Computed values

| Compound | Space group | Theory | Computed absorption threshold measured from the band-gap energy [eV] | Lowest photon energy with direct absorption coefficient α_dir ≥ 10 μm⁻¹ [eV] | 589 nm absorption coefficient due to k-conserving transitions [per μm] | Ideal solar cell efficiency for a 0.5 μm thick absorber with direct absorption only [%] |
|---|---|---|---|---|---|---|
| C18H22N2O6 | C2 | r2SCAN+rVV10 shifted to the HSE06 gap | 0.12 | 2.92 | 0.00 | 8.1 |